1. Pt2Sn3 (space group P63/mmc), r2SCAN structure: r2SCAN with spin–orbit coupling ρ₀λ product along a (constant mean free path approximation) 12.3 ×10⁻¹⁶ Ω m², resistivity–mean free path product for transport along c, constant-λ approximation 40.2 ×10⁻¹⁶ Ω m², ratio λ/⟨σ⟩ of mean free path to direction-averaged conductivity (constant λ) 16.0 ×10⁻¹⁶ Ω m²
2. LaPdP (space group No. 194), r2SCAN structure: r2SCAN with spin–orbit coupling ρ₀λ product along a (constant mean free path approximation) 53.2 ×10⁻¹⁶ Ω m², resistivity–mean free path product for transport along c, constant-λ approximation 156 ×10⁻¹⁶ Ω m², ratio λ/⟨σ⟩ of mean free path to direction-averaged conductivity (constant λ) 68.2 ×10⁻¹⁶ Ω m²
3. YMgIn (space group No. 189), r2SCAN structure: DFT-PBEsol ρ₀λ product along a (constant mean free path approximation) 117 ×10⁻¹⁶ Ω m², resistivity–mean free path product for transport along c, constant-λ approximation 46.5 ×10⁻¹⁶ Ω m², ratio λ/⟨σ⟩ of mean free path to direction-averaged conductivity (constant λ) 77.9 ×10⁻¹⁶ Ω m²
4. Ni3Ti-type HfPt₃, r2SCAN structure: DFT-r2SCAN ρ₀λ product along a (constant mean free path approximation) 94.6 ×10⁻¹⁶ Ω m², resistivity–mean free path product for transport along c, constant-λ approximation 47.5 ×10⁻¹⁶ Ω m², ratio λ/⟨σ⟩ of mean free path to direction-averaged conductivity (constant λ) 71.1 ×10⁻¹⁶ Ω m²
5. YCoGe₂ (space group No. 63), r2SCAN structure, axes c < a < b: DFT-PBEsol ρ₀λ product along a (constant mean free path approximation) 11.5 ×10⁻¹⁶ Ω m², (ρ₀λ)_b, constant mean free path 34.7 ×10⁻¹⁶ Ω m², resistivity–mean free path product for transport along c, constant-λ approximation 9.25 ×10⁻¹⁶ Ω m², ratio λ/⟨σ⟩ of mean free path to direction-averaged conductivity (constant λ) 13.4 ×10⁻¹⁶ Ω m²
6. LaCuGe₂ (space group No. 63), r2SCAN structure, axes c < a < b: LAK ρ₀λ product along a (constant mean free path approximation) 20.3 ×10⁻¹⁶ Ω m², (ρ₀λ)_b, constant mean free path 40.4 ×10⁻¹⁶ Ω m², resistivity–mean free path product for transport along c, constant-λ approximation 23.5 ×10⁻¹⁶ Ω m², ratio λ/⟨σ⟩ of mean free path to direction-averaged conductivity (constant λ) 25.7 ×10⁻¹⁶ Ω m²
7. HfTe₃ (hafnium tritelluride) (space group No. 11), r2SCAN structure, axes b < a < c: r2SCAN with spin–orbit coupling (remark: without dispersion, so weakly bound layers or chains may lie too far apart) ratio λ/⟨σ⟩ of mean free path to direction-averaged conductivity (constant λ) 35.4 ×10⁻¹⁶ Ω m²
8. L12 NbZn₃: DFT-PBEsol (remark: not checked against measurements) ρλ at constant λ 14.7 ×10⁻¹⁶ Ω m²
9. YCd3 (space group Fm-3m), r2SCAN structure: DFT-HSE06 ρλ at constant λ 15.4 ×10⁻¹⁶ Ω m²
10. FeB-type YPt (space group No. 62), r2SCAN structure, axes b < c < a: LAK ρ₀λ product along a (constant mean free path approximation) 14.6 ×10⁻¹⁶ Ω m², (ρ₀λ)_b, constant mean free path 13.7 ×10⁻¹⁶ Ω m², resistivity–mean free path product for transport along c, constant-λ approximation 24.4 ×10⁻¹⁶ Ω m², ratio λ/⟨σ⟩ of mean free path to direction-averaged conductivity (constant λ) 16.4 ×10⁻¹⁶ Ω m²
11. YPt2Si2 (space group I4/mmm), r2SCAN structure: DFT-r2SCAN ρ₀λ product along a (constant mean free path approximation) 12.7 ×10⁻¹⁶ Ω m², resistivity–mean free path product for transport along c, constant-λ approximation 9.07 ×10⁻¹⁶ Ω m², ratio λ/⟨σ⟩ of mean free path to direction-averaged conductivity (constant λ) 11.2 ×10⁻¹⁶ Ω m²
12. BiPdSe (space group P213), r2SCAN structure: DFT-PBEsol ρλ at constant λ 25.1 ×10⁻¹⁶ Ω m²
13. Al3Ir (space group P63/mmc): DFT-r2SCAN (remark: not checked against measurements; the lattice has imaginary phonons at 295 K in one or more functionals) ρ₀λ product along a (constant mean free path approximation) 34.6 ×10⁻¹⁶ Ω m², resistivity–mean free path product for transport along c, constant-λ approximation 19.7 ×10⁻¹⁶ Ω m², product of bulk resistivity and electron mean free path, averaged over current directions, with constant mean free path 27.6 ×10⁻¹⁶ Ω m²
14. RuSn₂ (space group No. 140), r2SCAN structure: r2SCAN with spin–orbit coupling ρ₀λ product along a (constant mean free path approximation) 10.2 ×10⁻¹⁶ Ω m², resistivity–mean free path product for transport along c, constant-λ approximation 13.7 ×10⁻¹⁶ Ω m², ratio λ/⟨σ⟩ of mean free path to direction-averaged conductivity (constant λ) 11.2 ×10⁻¹⁶ Ω m²
15. BaPtGe₃ (space group No. 107), r2SCAN structure: DFT-r2SCAN ρ₀λ product along a (constant mean free path approximation) 16.6 ×10⁻¹⁶ Ω m², resistivity–mean free path product for transport along c, constant-λ approximation 21.9 ×10⁻¹⁶ Ω m², ratio λ/⟨σ⟩ of mean free path to direction-averaged conductivity (constant λ) 18.1 ×10⁻¹⁶ Ω m²
16. Zr₄NiP (space group No. 124), r2SCAN structure: r2SCAN with spin–orbit coupling ρ₀λ product along a (constant mean free path approximation) 20.3 ×10⁻¹⁶ Ω m², resistivity–mean free path product for transport along c, constant-λ approximation 15.6 ×10⁻¹⁶ Ω m², ratio λ/⟨σ⟩ of mean free path to direction-averaged conductivity (constant λ) 18.4 ×10⁻¹⁶ Ω m²